Calculated properties

| Crystal | Space group | Case | Method | Remark | Result | experiment |
|---|---|---|---|---|---|---|
| ordered In$_{0.2}$Al$_{0.8}$Sb$_{0.2}$As$_{0.8}$ | R3m, no. 160 | +0.5% biaxial strain in the (11-20) plane | PET-OMAD-S (machine-learned potential) | - | min. optical phonon freq. at Γ (imag. as negative) 36.04 cm-1 | - |
| GaCl3 | P-1 | - | r²SCAN+D3(BJ) | doubtful | cell parameter a 6.799 Å; cell length b 6.878 Å; cell length c 6.880 Å; shortest Ga nearest-neighbour distance 2.105 Å | - |
| Cu$_{5}$Si | P$\bar{6}$2m, no. 189 | - | DFT-PBEsol | - | bulk elastic modulus 171 GPa | - |
| MgYCuP$_{2}$ | P3m1, no. 156 | - | DFT-HSE06 | doubtful: it includes the strain energy of another functional's geometry | formation energy per atom -1.07 eV/atom | - |
| B2 SrTe | - | - | DFT-HSE06 | - | ρ$_{calc}$ 5.311 g cm⁻³; average distance from each atom to its closest neighbor 3.522 Å; cell parameter a 4.067 Å; average distance from the Sr site to its 8 nearest neighbors 3.522 Å | SrTe (rock-salt, Fm-3m): density 4.83 g/cm³ |
| Mg$_{2}$ZrN$_{2}$ | P$\bar{3}$m1, no. 164 | -3% uniaxial strain along [0001] | DFT-r2SCAN | - | density of states N(E) averaged over approximately E$_{F}$ ± 0.2 eV 0.221 states/eV per atom; ΔE vs. the undeformed cell 9.065 meV atom⁻¹; uniaxial stress (tension positive) -7.184 GPa | - |
| h-ZrRuP | P-62m | - | AM05 | doubtful: the average over energy may be far from the value at the Fermi level itself, and can even change the other way | density of states N(E) averaged over approximately E$_{F}$ ± 0.2 eV 0.634 states/eV per atom | - |
| ordered Mg$_{0.5}$Cd$_{0.5}$S$_{0.5}$Te$_{0.5}$ | P3m1, no. 156 | +1% uniaxial strain along [0001], other dimensions held | optPBE-vdW | - | ΔE vs. the undeformed cell 0.541 meV atom⁻¹; uniaxial stress (tension positive) 0.711 GPa | - |
| ordered CuIn$_{0.5}$Ga$_{0.5}$O$_{2}$ | C2/m, no. 12 | - | LDA+U | doubtful | hole effective mass (harmonic mean over directions) 2.362 mₑ | - |
| BaMg$_{4}$GeSi$_{2}$ | P4/mmm, no. 123 | - | DFT-PBEsol | doubtful | electron-phonon resistivity at 300 K 69.0 μΩ cm | - |
| RuIrCu | P4/nmm, no. 129 | - | HISS+SOC | - | density of states N(E) averaged over approximately E$_{F}$ ± 0.2 eV 0.493 states/eV per atom | - |
| Sc$_{2}$Te | I4/mmm, no. 139 | +3% biaxial strain in the (001) plane | DFT-r2SCAN | - | density of states N(E) averaged over approximately E$_{F}$ ± 0.2 eV 1.037 states/eV per atom; ΔE vs. the undeformed cell 14.93 meV atom⁻¹; mean biaxial stress (tension positive) 3.203 GPa | - |
| L12 AlCu3 | Pm-3m | at 3 GPa | PET-OMAD-S (machine-learned potential) | - | average volume per atom 11.7 Å3/atom | - |
| In3Al3P5Bi | Cm | - | PBEsol+D3 | doubtful: it includes the strain energy of another functional's geometry | formation energy per atom -0.23 eV/atom | - |
| Zr2As2O | C2/m | - | DFT (LDA) | - | theoretical bandgap 0.00 eV | - |
| Ba2LaZrO6 | C2/m | -2.4% uniaxial strain along [010] | DFT-HSE06 | - | theoretical bandgap 0.00 eV | - |
| Li3AsO4 | I-42m | - | r²SCAN+D3(BJ) | doubtful | hole effective mass (harmonic mean over directions) 6.902 mₑ | - |
| Cs3La2ScS6 | Cm | - | DFT-PBEsol | - | static dielectric constant ε$_{0}$ 14.6 | - |
| RuPdAs | F-43m | - | DFT-HSE06 | - | min. optical phonon freq. at Γ (imag. as negative) 220.5 cm-1 | - |
| Ta$_{3}$RuV$_{2}$N$_{6}$ | P$\bar{6}$, no. 174 | - | DFT-r2SCAN | - | density of states N(E) averaged over approximately E$_{F}$ ± 0.4 eV 0.529 states/eV per atom | - |
| Nb$_{2}$Pt | I4/mcm, no. 140 | -0.8% biaxial strain in the (001) plane | DFT-PBEsol | - | average volume per atom 17.2 Å3/atom | - |
| NaInZrF$_{6}$ | P312, no. 149 | - | HISS | doubtful | hole effective mass (harmonic mean over directions) 2.448 mₑ | - |
| Hf$_{2}$CoCu | Fm$\bar{3}$m, no. 225 | - | DFT-HSE06 | - | density of states N(E) averaged over approximately E$_{F}$ ± 0.2 eV 0.550 states/eV per atom; avg. Fermi velocity v$_{F}$ 3.246 10⁵ m/s | - |
| LaRuNAs | P4/nmm | - | PET-OMat-S (machine-learned potential) | - | elastic modulus C$_{44}$ 73.14 GPa; Poisson's ratio (Voigt–Reuss–Hill average) 0.300; longitudinal sound speed in the polycrystalline material 5.364 km s⁻¹; isotropic aggregate V$_{S}$ 2.867 km s⁻¹; elastic Debye temperature θ$_{D}$ 367.1 K | - |
| scheelite SrWO$_{4}$ | - | - | DFT-PBEsol | - | average volume per atom 14.4 Å3/atom | - |
| Si6GeSn5 | P3m1 | - | DFT-r2SCAN | - | average volume per atom 26.2 Å3/atom | - |
| La6InSn3 | Pmm2 | - | DFT-PBEsol | - | ρ$_{calc}$ 7.002 g cm⁻³; average distance from each atom to its closest neighbor 3.180 Å; cell parameter a 5.040 Å; cell length b 8.407 Å; cell length c 7.301 Å; average distance from the Sn site to its 9 nearest neighbors 3.305 Å | - |
| Mg$_{2}$Sc$_{2}$Ni | I4/mmm, no. 139 | +2% biaxial strain in the (001) plane | DFT-HSE06 | - | average volume per atom 20.5 Å3/atom | - |
| SrMg$_{2}$Pt | R3m, no. 160 | - | WC | - | density of states N(E) averaged over approximately E$_{F}$ ± 0.2 eV 0.541 states/eV per atom; avg. Fermi velocity v$_{F}$ 5.938 10⁵ m/s | - |
| V4GeSn3 | P-43m | - | PET-OMat-S (machine-learned potential) | not the ground state | average volume per atom 28.0 Å3/atom | - |
| NbRu2Cu | P4/mmm | - | MACE-MPA-0 (machine-learned potential) | doubtful: it relaxed to a cell whose proportions differ from the given one's by over 8%; without LO-TO splitting | top zone-centre optical mode 227 cm-1 | - |
| MgZn$_{5}$Te$_{2}$Se$_{4}$ | Cm, no. 8 | - | DFT-r2SCAN | - | m$_{e}$* 0.13 mₑ | - |